We ran r²SCAN+rVV10 on a Pca2_1 ZrO2 (011) slab in vacuum (12 cation layers) (P ∥ c, 1×2 cell, 1 O²⁻ moved (P− face → P+ face) per 76 Å²) (remark: not checked against measurements) and found that its mean bond length of O bound to 2 cations (at the polarization's negative face) is 2.03 Å, its mean Bader charge of O bound to 2 cations (at the polarization's negative face) is -1.28 e, its mean bond length of O bound to 3 cations (at the polarization's negative face) is 2.13 Å and its mean Bader charge of O bound to 3 cations (at the polarization's negative face) is -1.32 e.
We ran r²SCAN+rVV10 on a vacuum-separated Hf0.5Zr0.5O2 (100) slab containing 6 cation layers and constructed from the monoclinic structure (space group P21/c) (Hf/Zr in alternate layers, double-sided adsorption, 1 H2O per side, cell area 27 Å²) (remark: not checked against measurements) and found that its mean bond length of O bound to 2 cations (at the surface) is 1.98 Å, its mean Bader charge of O bound to 2 cations (at the surface) is -1.22 e, its mean bond length of O bound to 4 cations (at the surface) is 2.21 Å, its mean Bader charge of O bound to 4 cations (at the surface) is -1.37 e, its mean bond length of OH bound to 1 cation (at the surface) is 2.04 Å and its mean Bader charge of OH bound to 1 cation (at the surface) is -0.66 e.